DFT-LDA run on Mg1 N2 Sn1 (R3m, rhombohedral) (remark: doubtful; without LO-TO splitting) finished: highest-frequency Γ mode without LO–TO splitting = 679 1/cm
DFT (PBEsol) run on Ba1 Se2 Ta1 (P-6m2, hexagonal) (remark: without LO-TO splitting) finished: highest-frequency Γ mode without LO–TO splitting = 261 1/cm
PET-MAD-S 1.6 (machine-learned potential) run on Cd1 S1 Se1 Sn1 (P4/mmm, tetragonal) (remark: without LO-TO splitting) finished: highest-frequency Γ mode without LO–TO splitting = 130 1/cm
PET-OMAD-S (machine-learned potential) run on Hg6 S3 Se1 Te2 (P3m1, trigonal) (remark: without LO-TO splitting) finished: highest-frequency Γ mode without LO–TO splitting = 262 1/cm
DFT (PBE) run on YScAlN3 (P3m1), +1.5% biaxial strain in the (0001) plane (remark: without LO-TO splitting) finished: highest-frequency Γ mode without LO–TO splitting = 632 1/cm
MACE-MPA-0 (machine-learned potential) run on La3AlO6 (Cm) (remark: without LO-TO splitting) finished: highest-frequency Γ mode without LO–TO splitting = 658 1/cm
MACE-MPA-0 (machine-learned potential) run on Hf1 O8 Ti2 V1 (Imm2, orthorhombic) (remark: without LO-TO splitting) finished: highest-frequency Γ mode without LO–TO splitting = 754 1/cm
PET-OMAD-S (machine-learned potential) run on Nb3 W3 Zn4 (Amm2, orthorhombic) (remark: without LO-TO splitting) finished: highest-frequency Γ mode without LO–TO splitting = 338 1/cm
DFT-LDA run on Mg1 Pb1 Se2 (R3m, rhombohedral) (remark: without LO-TO splitting) finished: highest-frequency Γ mode without LO–TO splitting = 276 1/cm
DFT-LDA run on MgZnSe2 (P3m1) (remark: without LO-TO splitting) finished: highest-frequency Γ mode without LO–TO splitting = 333 1/cm
DFT (PBEsol) run on Cd1 In1 O4 Sc1 (R3m, rhombohedral), pressure: 10 GPa (remark: without LO-TO splitting) finished: highest-frequency Γ mode without LO–TO splitting = 638 1/cm
PBE+D3(BJ) run on WMoSe2Te2 (P3m1), -2.4% uniaxial strain along [1-100] (remark: without LO-TO splitting) finished: highest-frequency Γ mode without LO–TO splitting = 323 1/cm
PET-OMat-S (machine-learned potential) run on Nb3 W1 (P4/mmm, tetragonal) (remark: without LO-TO splitting) finished: highest-frequency Γ mode without LO–TO splitting = 237 1/cm
GFN1-xTB (tight binding) run on C6 Si5 Sn1 (P3m1, trigonal) (remark: without LO-TO splitting) finished: highest-frequency Γ mode without LO–TO splitting = 881 1/cm
PET-OMat-S (machine-learned potential) run on Cd5SSe2Te2 (R3m) (remark: without LO-TO splitting) finished: highest-frequency Γ mode without LO–TO splitting = 236 1/cm
SevenNet-0 (machine-learned potential) run on Al2 As3 Bi1 In2 (R3m, rhombohedral) (remark: without LO-TO splitting) finished: highest-frequency Γ mode without LO–TO splitting = 288 1/cm